{"formula": "Mo (110), bare", "case": "reaction MeSO3H → O3SMe* + H* (by O-H scission; MeSO3H = methanesulfonic acid), at a gas pressure of 10 Pa, in a 1.12 nm² simulation cell", "xc": "transition-state theory on rev-vdW-DF2//r2SCAN+rVV10", "remark": "this method missed its lab check on sticking probabilities; a lower, reacted state exists; an upper limit; no saddle was found", "base-10 logarithm of the reactive sticking coefficient, 250 °C": 0.0}